Simulation summary

In the lab, CrB2 (P6/mmm) shows a = 2.969 Å (hexagonal). AlB2-type CrB2 was studied in r²SCAN+rVV10, where its lattice constant a equals 2.961 Å and its lattice constant c equals 3.072 Å. Measurements on PtAl (P213) find a = 4.866 Å (FeSi type). FeSi-type PtAl was studied in hybrid DFT (HSE06), where its lattice constant a equals 4.872 Å. Measurements on Th7Rh3 (P63mc) find a = 10.031, c = 6.287 Å (D102). Within DFT (PBEsol), Th7Rh3 in P63mc is found to have a lattice constant a of 9.898 Å and a lattice constant c of 6.195 Å. Within HSE06+D3, antifluorite Rb2O in Fm-3m is found to have a calculated band gap of 2.9 eV.